Calculated properties

Formula & Case & Theory & Remark & Thermochemical threshold at 0 K [eV] \\
\hline
the gas-phase dissociative ionization e⁻ + TiF4 → TiF3 + F⁺ + 2 e⁻ & - & B2GP-PLYP-D3(BJ)//ωB97X-D3(BJ) & not checked against measurements & 23.08 \\
gas-phase dissociative electron attachment e⁻ + SnCl2(NMe2) → SnCl2⁻ + NMe2 & - & PBE0-D3(BJ)//ωB97X-D3(BJ) & not checked against measurements & -0.56 \\
the gas-phase dissociative ionization e⁻ + Hf(OiPr)2 → Hf(OiPr)⁺ + OiPr + 2 e⁻ & - & PBE0-D3(BJ)//ωB97X-D3(BJ) & not checked against measurements & 11.02 \\
gas-phase dissociative electron attachment e⁻ + AsCl2(NHMe) → AsCl(NHMe)⁻ + Cl & - & r2SCAN-D4//ωB97X-D3(BJ) & not checked against measurements & 2.05 \\
the gas-phase dissociative electron attachment e⁻ + MoCl2Br3 → MoCl2Br2⁻ + Br & - & ωB97M-V//ωB97X-D3(BJ) & not checked against measurements; unsure, as CCSD(T) disagrees & -2.04 \\
gas-phase dissociative electron attachment e⁻ + SnMe(CF3) → SnMe + CF3⁻ & - & PBE0-D3(BJ)//ωB97X-D3(BJ) & not checked against measurements & 0.83 \\
the gas-phase dissociative electron attachment e⁻ + TiF → Ti + F⁻ & - & PBE0-D3(BJ)//ωB97X-D3(BJ) & not checked against measurements; a ground state's spin is unsure & 2.83 \\
Br atom elimination from AlBrI upon gas-phase electron capture to leave the AlI⁻ anion & - & ωB97M-V//ωB97X-D3(BJ) & not checked against measurements & 1.86 \\
gas-phase dissociative electron attachment e⁻ + nOctSH → CH2CH2CH2CH2CH2CH2SH + C2H5⁻ & parent molecule: 1-octanethiol & PBE0-D3(BJ)//ωB97X-D3(BJ) & not checked against measurements & 3.99 \\
gas-phase DEA channel MgCl(SH) + e⁻ → MgCl⁻ + SH & - & ωB97M-V//ωB97X-D3(BJ) & not checked against measurements & 1.98 \\
gas-phase dissociative ionization e⁻ + Si(OEt)2 → Si(OEt) + OEt⁺ (rearranged) + 2 e⁻ & - & PBE0-D3(BJ)//ωB97X-D3(BJ) & not checked against measurements & 10.90 \\
dissociative attachment (e + AlS → Al⁻ + S, gas phase) & - & B2GP-PLYP-D3(BJ)//ωB97X-D3(BJ) & not checked against measurements & 3.83 \\
dipolar dissociation (DD) channel e⁻ + IrOI2 → O⁻ + [IrI2]⁺ + e⁻ (gas phase) & - & B2GP-PLYP-D3(BJ)//ωB97X-D3(BJ) & not checked against measurements; a ground state's spin is unsure & 12.19 \\
gas-phase ion-pair formation e⁻ + RuCpH(CO) → RuH(CO)⁺ + Cp⁻ + e⁻ & - & ωB97M-V//ωB97X-D3(BJ) & not checked against measurements & 9.85 \\
gas-phase dissociative electron attachment e⁻ + dmp → (CH3)2NCH2CH2CH + H⁻ & parent molecule: 3-dimethylaminopropyl radical & B2GP-PLYP-D3(BJ)//ωB97X-D3(BJ) & not checked against measurements; a ground state's spin is unsure & 4.05 \\
the gas-phase ion-pair formation e⁻ + AlCl2(OSiH3) → AlCl(OSiH3)⁺ + Cl⁻ + e⁻ & - & PBE0-D3(BJ)//ωB97X-D3(BJ) & not checked against measurements & 8.91 \\